At the r²SCAN level, MnRhPtGa (F-43m, #216) (on the lattice of MnRhPtAl) shows a density of states within about 0.2 eV of the Fermi level of 0.286 states/eV per atom, a mean Fermi velocity of 6.851 10⁵ m/s, a spin polarisation near the Fermi level of 37.82 % and a largest spin moment on one atom of 4.022 μB.
According to TM, Sc2AsTe (P63/mmc, #194) (-3% biaxial strain in the (0001) plane) has a density of states within about 0.2 eV of the Fermi level of 0.500 states/eV per atom, an energy relative to the unstrained cell of 17.56 meV/atom and a mean in-plane stress, positive in tension of -4.363 GPa.
According to r²SCAN, MoN (P63/mmc) (+1% uniaxial strain along [0001], other dimensions held) has a density of states within about 0.2 eV of the Fermi level of 0.356 states/eV per atom, an energy relative to the unstrained cell of 2.336 meV/atom and a uniaxial stress, positive in tension of 7.426 GPa.
According to WC, LaAu2Zn2 (I4/mmm, #139) (+0.5% uniaxial strain along [001]) has a density of states within about 0.2 eV of the Fermi level of 0.574 states/eV per atom, an energy relative to the unstrained cell of -0.047 meV/atom and a uniaxial stress, positive in tension of 0.175 GPa.
According to OFR2, MgPdZn (Amm2, #38) has a density of states within about 0.2 eV of the Fermi level of 0.261 states/eV per atom.
According to GGA-PBEsol, CaIn3 (Pm-3m) has a density of states within about 0.2 eV of the Fermi level of 0.459 states/eV per atom, a shear modulus (Hill average) of 25.29 GPa, a Young's modulus (Hill average) of 63.55 GPa, an elastic constant C11 of 70.95 GPa, an elastic constant C12 of 29.70 GPa and an elastic constant C44 of 28.99 GPa.
According to LAK, BaSr3Pd (Pm-3m, #221) has a density of states within about 0.2 eV of the Fermi level of 0.753 states/eV per atom.
At the optB86b-vdW level, Sc2O (P63mc, #186) shows a density of states within about 0.2 eV of the Fermi level of 0.905 states/eV per atom.
At the rev-vdW-DF2 level, Mo3TiC2Ge2 (P3m1, #156) (on the lattice of Nb3TiC2Ge2) (remark: doubtful) shows a density of states within about 0.2 eV of the Fermi level of 0.458 states/eV per atom.
At the r2SCAN+rVV10 level, W3Se4Te2 (P-3m1) shows a density of states within about 0.2 eV of the Fermi level of 0.281 states/eV per atom.
According to r²SCAN, Nb4Rh (R-3m, #166) has a density of states within about 0.2 eV of the Fermi level of 0.800 states/eV per atom, a Drude plasma energy (mean over directions) of 5.007 eV, a Drude plasma energy (in the basal plane) of 4.883 eV, a resistivity times mean free path, ρλ (mean over directions) of 9.915 10⁻¹⁶ Ω m², a resistivity times mean free path, ρλ (in the basal plane) of 10.15 10⁻¹⁶ Ω m² and a resistivity times mean free path, ρλ (along c) of 9.479 10⁻¹⁶ Ω m².
At the rev-vdW-DF2 level, LaOsSi3 (I4mm) (-3% biaxial strain in the (001) plane, other dimensions held) shows a density of states within about 0.2 eV of the Fermi level of 0.373 states/eV per atom, an energy relative to the unstrained cell of 29.93 meV/atom and a mean in-plane stress, positive in tension of -9.330 GPa.